First-principles data

the gas-phase reaction Ti(OiPr)4 + NH3 → Ti(NH2)(OiPr)3 + iPrOH
functional: r2SCAN-D4//PBE0-D3(BJ)
remark: not checked against measurements; the saddle lies below the separated products; the barrier from the reactants' complex may be much higher
one-step activation enthalpy at 298 K relative to the separated reactants: 47.2 kJ mol⁻¹

gas-phase reaction Ta(CH3)3Cl2 → Ta(CH2)(CH3)Cl2 + CH4
functional: ωB97M(2)//PBE0-D3(BJ)
remark: the same calculation in ωB97M-V missed its lab check on main-group barriers
transition-state enthalpy relative to reactants at 298 K, one step: 156.5 kJ mol⁻¹

gas-phase reaction Al(CH3CH(CH2)CH3)2(acac) → AlH(CH3CH(CH2)CH3)(acac) + CH3C(CH2)CH3, acac: acetylacetonate
functional: RPBE//PBE0-D3(BJ)
remark: the same calculation in ωB97M-V missed its lab check on main-group barriers
transition-state enthalpy relative to reactants at 298 K, one step: 181.2 kJ mol⁻¹

gas-phase reaction SiEt4 → SiHEt3 + C2H4
functional: CCSD(T)//PBE0-D3(BJ)
remark: not checked against measurements
H_TS − H_reactants at 298 K, single step: 365.1 kJ mol⁻¹

gas-phase abstraction reaction of WOF4 with CH3 to give WOF3 and CH3F
functional: CCSD(T)//ωB97X-D3(BJ)
remark: the same calculation in ωB97M-V missed its lab check on activation energies; strong spin-orbit coupling is left out; its basis overbinds saddles with such heavy atoms, so the barrier is probably too low
ΔH‡ (298 K, doublet path, vs. separated reactants): 116.1 kJ mol⁻¹

gas-phase reaction ZnMe(OtBu) → ZnMe(OH) + Me2C=CH2
functional: CCSD(T)//PBE0-D3(BJ)
remark: not checked against measurements
H_TS − H_reactants at 298 K, single step: 257.2 kJ mol⁻¹

gas-phase reaction Al(EtCp)(CH3)2 → AlH(CH3)2 + cyclo[C(CHCH3)CHCHCHCH]
functional: ωB97M-V//PBE0-D3(BJ)
remark: this method missed its lab check on main-group barriers; the saddle lies below the separated products; a bond opens before this saddle, over an unknown barrier
transition-state enthalpy relative to reactants at 298 K, one step: 173.7 kJ mol⁻¹

the gas-phase reaction Al(N(CH3)2)(C2H5)2 → AlH(C2H5)2 + CH3NCH2
functional: ωB97M(2)//PBE0-D3(BJ)
remark: the same calculation in ωB97M-V missed its lab check on main-group barriers; the saddle lies below the separated products
transition-state enthalpy relative to reactants at 298 K, one step: 162.3 kJ mol⁻¹

gas-phase reaction Bi(OMe)3 → BiH(OMe)2 + HCHO
functional: ωB97M-V//PBE0-D3(BJ)
remark: not checked against measurements
H_TS − H_reactants at 298 K, single step: 175.2 kJ mol⁻¹
single-step barrier height in Gibbs free energy at 298 K and 1 bar: 172 kJ mol⁻¹
single-step barrier height in Gibbs free energy at 500 K and 1 bar: 172 kJ mol⁻¹
single-step barrier height in Gibbs free energy at 700 K and 1 bar: 172 kJ mol⁻¹

gas-phase reaction Zr(NMe2)4 + H2S → Zr(NMe2)3(SH) + HNMe2
functional: CCSD(T)//PBE0-D3(BJ)
remark: not checked against measurements; the reactants first form a complex; the barrier from the reactants' complex may be much higher
one-step activation enthalpy at 298 K relative to the separated reactants: -4.6 kJ mol⁻¹

the gas-phase reaction TeH(SMe) → Te + MeSH
functional: ωB97M-V//PBE0-D3(BJ)
remark: not checked against measurements; the products need a change of spin
H_TS − H_reactants at 298 K, single step: 129.8 kJ mol⁻¹
single-step barrier height in Gibbs free energy at 298 K and 1 bar: 131 kJ mol⁻¹
single-step barrier height in Gibbs free energy at 500 K and 1 bar: 133 kJ mol⁻¹
single-step barrier height in Gibbs free energy at 700 K and 1 bar: 135 kJ mol⁻¹

gas-phase abstraction reaction of BBr3 with CH3 to give BBr2 and CH3Br
functional: PBE0-D3(BJ)//ωB97X-D3(BJ)
remark: the same calculation in ωB97M-V missed its lab check on activation energies; the saddle lies below the separated products
ΔH‡ (298 K, doublet path, vs. separated reactants): 89.0 kJ mol⁻¹

the gas-phase reaction CoCl2(tmeda) + H2 → CoHCl(tmeda) + HCl, tmeda: tetramethylethylenediamine
functional: ωB97M(2)//ωB97M-V
remark: not checked against measurements; the saddle lies below the separated products; oxidative addition wasn't searched
one-step activation enthalpy at 298 K relative to the separated reactants: 123.9 kJ mol⁻¹

the gas-phase reaction AlH2(SH) → AlH + H2S
functional: PBE0-D3(BJ)
remark: not checked against measurements
H_TS − H_reactants at 298 K, single step: 262.9 kJ mol⁻¹
entropy of activation at 298 K and 1 bar (one step): 9 J/(mol K)

the gas-phase reaction SnCl3(O2CH) → SnHCl3 + CO2
functional: ωB97M(2)//PBE0-D3(BJ)
remark: not checked against measurements
H_TS − H_reactants at 298 K, single step: 179.2 kJ mol⁻¹

gas-phase reaction Si(NiPr2)(OMe)3 → Si(NHiPr)(OMe)3 + propene
functional: r2SCAN-D4//PBE0-D3(BJ)
remark: not checked against measurements
H_TS − H_reactants at 298 K, single step: 279.3 kJ mol⁻¹

gas-phase reaction Al(CH3CH(CH3)O)(C2H5)2 → AlH(CH3CH(CH3)O)(C2H5) + C2H4
functional: ωB97M-V//PBE0-D3(BJ)
remark: this method missed its lab check on main-group barriers
transition-state enthalpy relative to reactants at 298 K, one step: 150.3 kJ mol⁻¹

gas-phase reaction Pb(OEt)2 → PbH(OEt) + MeCHO
functional: r2SCAN-D4//PBE0-D3(BJ)
remark: not checked against measurements; the saddle lies below the separated products
H_TS − H_reactants at 298 K, single step: 98.6 kJ mol⁻¹

gas-phase silylation reaction IrH(CO)4 + SiH4 → Ir(SiH3)(CO)4 + H2
functional: PW6B95-D3(BJ)//ωB97X-D3(BJ)
remark: not checked against measurements
activation enthalpy ΔH‡ at 298 K for the singlet pathway from isolated reactants: 227.6 kJ mol⁻¹

gas-phase reaction SrEt2 → SrHEt + C2H4
functional: ωB97M-V//PBE0-D3(BJ)
remark: not checked against measurements; the saddle lies below the separated products
H_TS − H_reactants at 298 K, single step: 76.0 kJ mol⁻¹
single-step barrier height in Gibbs free energy at 298 K and 1 bar: 79 kJ mol⁻¹
single-step barrier height in Gibbs free energy at 500 K and 1 bar: 80 kJ mol⁻¹
single-step barrier height in Gibbs free energy at 700 K and 1 bar: 81 kJ mol⁻¹

gas-phase reaction InCl2(NMe2) → InHCl2 + MeN=CH2
functional: PBE0-D3(BJ)
remark: not checked against measurements
H_TS − H_reactants at 298 K, single step: 159.9 kJ mol⁻¹
entropy of activation at 298 K and 1 bar (one step): -3 J/(mol K)

gas-phase reaction HCl + SiF(OSiH3)3 → HF + SiCl(OSiH3)3, second reactant: a molecular model of a fluoride; surface modeled: silica
functional: PBE0-D3(BJ)//ωB97X-D3(BJ)
remark: not checked against measurements
activation enthalpy ΔH‡ at 298 K for the singlet pathway from isolated reactants: 150.1 kJ mol⁻¹

O-transfer channel of the gas-phase RhCl(PF3) + N2O reaction leading to RhOCl(PF3) + N2
functional: PW6B95-D3(BJ)//ωB97X-D3(BJ)
remark: the same calculation in ωB97M-V missed its lab check on activation energies
enthalpy of activation at 298 K (triplet pathway, from separated reactants): 69.8 kJ mol⁻¹

gas-phase reaction Si(iBu)Cl3 → SiHCl3 + Me2C=CH2
functional: r2SCAN-D4//PBE0-D3(BJ)
remark: not checked against measurements
H_TS − H_reactants at 298 K, single step: 267.0 kJ mol⁻¹